compound, space group, system, experiment, theory, remark, result
Ge2Sn, P4/nmm, -, -, SCAN+rVV10, -, volume 21.6 Å3/atom
Hg5S2Se3, Imm2, -, -, PET-MAD-S 1.6 (machine-learned potential), -, volume 28.3 Å3/atom
InSi2, R-3m, on the lattice of InGa2, -, DFT-LDA, -, density of states N(E) averaged over approximately EF ± 0.2 eV 0.474 states/eV per atom; average band velocity magnitude at EF 8.336 10⁵ m/s
LaSbS2F2, Pmn21, -, -, HSE06+D3(BJ), -, conduction-band effective mass 0.55 m_0
Ta2W7, P-3m1, -, -, GGA-PBEsol, -, volume 16.0 Å3/atom
alpha-GaN, -, strained +1.5% in shear between [0001] and [1-100], unstrained GaN (P63mc): band gap 3.36 eV (bulk), GGA-PBEsol, -, calculated band gap Eg 1.87 eV
RbAsS2, Cc, -, -, r²SCAN, -, static dielectric constant 7.2
InAl5AsSb5, P3m1, (11-20) plane strained biaxially by -1.5%, -, HSE, -, (11-20) out-of-plane strain 0.973 %
V4Ni, C2/m, (001) plane strained biaxially by +1.5%, -, r²SCAN, without LO-TO splitting, highest phonon wavenumber at q = 0 (without LO–TO splitting) 297 1/cm
BaCaS2, R-3m, -, -, DFT-LDA, -, heat of formation -2.24 eV/atom
2H-SiC, P63mc, +4.5% shear strain between [11-20] and [1-100], "unstrained SiC (3C, F-43m): smallest direct gap 6.0 eV (298 K)", HSE, -, calculated min. direct gap 4.880 eV
TiSiO4, I-4m2, -, -, mBEEF, -, volume 10.0 Å3/atom
NaIn3P2Te2, P-4m2, -, -, DFT-LDA, -, lowest optical-branch frequency at the BZ center (negative for an imaginary mode) 13.06 1/cm
Sr2CaMgO4, Cmmm, -, -, DFT-LDA, -, conduction-band effective mass 0.33 m_0
BaHfAs2O8, C2/m, at the lattice parameters of BaTiAs2O8, -, GGA-PBEsol, -, calculated min. direct gap 4.149 eV
In3GaP3As, Pm, at 2 GPa, -, r²SCAN, -, calculated min. direct gap 1.012 eV